DFT results

Crystal  Space group  Case  Method  Remark  ΔE_sub [eV]
tetragonal Bi2Cu2InO4Se2  I4/mmm, No. 139  tungsten at the bismuth position, 1 out of 8  r²SCAN  doubtful: it includes the strain energy of another functional's geometry  -0.28
A15 Cr3Ir  -  titanium at the iridium position, 1 out of 8  GGA-PBEsol  -  0.34
tetragonal NTa2Zr  P4/nmm, No. 129  carbon at the nitrogen position, 1 out of 8  HSE06  -  1.37
hexagonal Sb2Te  -  iron at the antimony position (site 2 of 3), 1 out of 24  MACE-MPA-0 (machine-learned potential)  doubtful: it includes the strain energy of another functional's geometry  0.89
tetragonal Ga2LaPd5Y  P4/mmm, No. 123  cadmium at the gallium position, 1 out of 8  optB88-vdW  doubtful: it includes the strain energy of another functional's geometry  1.33
cubic perovskite strontium metasilicate  -  tin at the silicon position, 1 out of 8  rev-vdW-DF2  doubtful: it includes the strain energy of another functional's geometry  3.94
monoclinic ordered InAs0.4Sb0.6  Cm, No. 8  tin at the antimony position (site 2 of 3), 1 out of 9  r²SCAN  -  0.93
S2Sb  -  selenium at the sulfur position (next to 1 Sb) in a sheet, 1 out of 20  BLYP+D3  doubtful: it includes the strain energy of another functional's geometry  0.39